Simulation summary

At the r²SCAN on r²SCAN+rVV10 geometries level, a free-standing brookite TiO2(100) slab with 3 cation layers (Miller indices referred to a 9.2 × 5.4 × 5.1 Å cell, clean surface) (remark: not checked against measurements; these methods wrongly put other TiO2 phases below rutile) shows an energy relative to the bulk rutile (P42/mnm) phase of 630.3 meV per cation and an energy of the crystal that it was cut from relative to the bulk rutile (P42/mnm) phase of -28.7 meV per cation.